Mn3CoSe4 (No. 215) by MACE-MPA-0 (machine-learned potential) (remark: not the ground state) -> ν (Hill average) 0.287, aggregate compressional wave velocity VP 2.211 km/s, transverse sound velocity vt of the polycrystalline aggregate 1.209 km/s, elastic-constant Debye temperature TD 137.9 K
CdMg3Zn2O6 (No. 8) by MACE-MPA-0+D3(BJ) (machine-learned potential) -> G_VRH 35.05 GPa, E_Hill 95.83 GPa, highest Γ-point phonon frequency of the simulation cell 582.7 cm⁻¹, alloy formation enthalpy from the Cm parent compounds CdZn5O6 and CdMg5O6 -5.288 meV atom⁻¹, ν (Hill average) 0.367, aggregate compressional wave velocity VP 6.082 km/s
Co5Ag3 (No. 44), (100) slab, film thickness 6.6 Å by optPBE-vdW -> magnetic moment 1.08 μB/atom
MgSc2Co (No. 123) by DFT-LDA -> magnetic moment 0.06 μB/atom
KLa2TaO6 (No. 12), substitutional F on the O site (site 1 of 4), 1/24 substitution by SevenNet-0 (machine-learned potential) -> ΔE_sub -0.29 eV
ZrWMo2S8 (No. 156), substitutional In on the Mo site (site 2 of 2), 1/8 substitution by r2SCAN meta-GGA -> density of states N(E) averaged over approximately EF ± 0.4 eV 0.236 states/eV per atom
Ni3Cu2 (No. 166), (10-11) slab, film thickness 6.4 Å by DFT (PBEsol) -> surface formation energy 2.40 J m⁻²
CaLaAgSe3 (No. 11), (001) slab, film thickness 17.9 Å by HSE06 hybrid DFT -> calculated bandgap energy 1.70 eV